Computed values

Within r2SCAN, Au3Pd2Ca2 in C2/m is found to have a K0 of 91 GPa.
MoNa3N3 in Cc was studied in r2SCAN, where its average Bader volume of Na equals 9.3 Å^3, its average Bader volume of Mo equals 12.6 Å^3 and its average Bader volume of N equals 21.6 Å^3.
Within r2SCAN shifted to the HSE06 gap, BiIrTe in P213 is found to have a long-wavelength refractive index of 4.61, an ion-clamped dielectric constant of 21.3, an index of refraction at 589 nm of 5.69, an absorption threshold for vertical transitions at α = 1 μm⁻¹ of 1.24 eV, a calculated onset energy in excess of the band gap Eg of 0.26 eV and an absorption threshold for vertical transitions at α = 10 μm⁻¹ of 1.38 eV.
Within HSE06, K2SeBr2Cl4 in I4/mmm is found to have a calculated direct band gap of 3.04 eV and a calculated band gap with SOC of 2.53 eV.
Pb2Cs2TeSe2 in C2/m was studied in r2SCAN+rVV10, where its hole effective mass along the b axis equals 0.28 mₑ, its effective mass of holes at an angle of 18° to [101] equals 6.2 mₑ and its hole effective mass along [10−1] equals 14 mₑ.
Within r2SCAN+U, Fe2YBa3O9 in P-3m1 (remark: metallic, and in good metals electrons carry most of the heat) is found to have a Pugh's ratio B/G of 1.75, a longitudinal speed of sound of 6.05 km s⁻¹, a sound velocity vT (shear mode) of 3.45 km s⁻¹, an average acoustic velocity of 3.83 km s⁻¹, a ΘD of 479 K and a κL,min of 1.3 W/mK.
RhCrO4 in P2_1/c was studied in r2SCAN+U, where its bulk resistivity times mean free path along the axis where the product is largest equals 44.9 ×10⁻¹⁶ Ω m² and its degree of transport spin polarisation equals 99 %.
Within r2SCAN, RhTaSi in Pnma is found to have an Im ε_inter at ħω = 0.5 eV of 36, an Im ε_inter at ħω = 0.75 eV of 30, an Im ε_inter at ħω = 1 eV of 34, an Im ε_inter at ħω = 1.25 eV of 29, an Im ε_inter at ħω = 1.5 eV of 33 and an Im ε_inter at ħω = 2 eV of 27.
Within r2SCAN, AlRu2P in P4/mmm is found to have a density of states at the Fermi level of 0.16 per eV per atom.
C6H14N8O2 in C2/c was studied in r2SCAN+rVV10, where its formation energy relative to the convex hull equals 208 meV/atom, its atomisation energy per atom equals 4.31 eV per atom and its mass density equals 1.48 g/cc.
Cs2ScSe3 in Cmcm was studied in r2SCAN+rVV10, where its atomic volume equals 35 Å3/atom.
Y3GeS2 in Immm was studied in r2SCAN, where its G equals 58.1 GPa, its Young's modulus of elasticity equals 142 GPa, its Poisson ratio equals 0.22, its mass density equals 4.91 g/cc, its bulk modulus B equals 84.5 GPa and its universal elastic anisotropy index equals 0.60.
Within HSE06, C13H10Cl2N2PtS in P-1 is found to have a calculated direct band gap of 2.31 eV, a calculated band gap with SOC of 2.25 eV and a calculated direct gap Eg,dir with spin-orbit coupling included of 2.28 eV.
Ag2PdMg3 in P4/mmm was studied in r2SCAN, where its Pd 4d partial density of states at the Fermi level per eV per Pd atom equals 0.15 and its Ag 4d partial density of states at the Fermi level per eV per Ag atom equals 0.027.
AgGa3B4O12 in R32 was studied in r2SCAN, where its Ag 4d orbital occupancy per atom equals 9.4, its centre of gravity of the occupied Ag 4d states with respect to the Fermi energy equals -2.58 eV, its Ga 4s orbital occupancy per atom equals 0.5, its centre of gravity of the occupied Ga 4s states with respect to the Fermi energy equals -6.86 eV, its Ga 4p orbital occupancy per atom equals 0.8 and its centre of gravity of the occupied Ga 4p states with respect to the Fermi energy equals -4.67 eV.
YAgSiS4 in P21/m was studied in r2SCAN, where its DOS effective mass md* of the conduction band equals 1.4 mₑ, its CB effective density of states at 300 K equals 4.3e+19 cm^-3, its energy separation between the two lowest conduction bands equals 0.51 eV, its effective mass of a hole (m*h) equals 1.2 mₑ, its density of states effective mass of holes equals 2.9 mₑ and its effective valence band density of states (300 K) equals 1.2e+20 cm^-3.
GaIrNiV in I-4m2 was studied in r2SCAN, where its real part of the dielectric constant at a wavelength of 633 nm equals 14 and its imaginary part of the dielectric function at 633 nm equals 26.
Within HSE06, AuCoSe2 in R-3m is found to have a calculated energy band gap of 0.6 eV.
Within r2SCAN+rVV10, La5AuS4 in C2/m is found to have a bulk resistivity times mean free path along the axis where the product is largest of 37.2 ×10⁻¹⁶ Ω m².
Within r2SCAN, Rh2NiBa in R-3m is found to have a ΔEf of -0.1 eV per atom.
cubic ye'elimite (calcium sulfoaluminate) was studied in r2SCAN, where its Pugh's ratio B/G equals 2.69, its longitudinal speed of sound equals 7.59 km s⁻¹, its sound velocity vT (shear mode) equals 3.79 km s⁻¹, its average acoustic velocity equals 4.25 km s⁻¹, its ΘD equals 513 K and its κL,min equals 1.4 W/mK.
Within HSE06, C4H4AgN3O2 in Pca2_1 is found to have a calculated direct band gap of 5.21 eV and a calculated band gap with SOC of 5.14 eV.
Within r2SCAN, SnCs2Te3O12 in R-3m is found to have a calculated direct gap Eg,dir with spin-orbit coupling included of 1.85 eV.
RhPt6Zn in P4/mmm was studied in r2SCAN, where its density of states at the Fermi level equals 1.12 per eV per atom.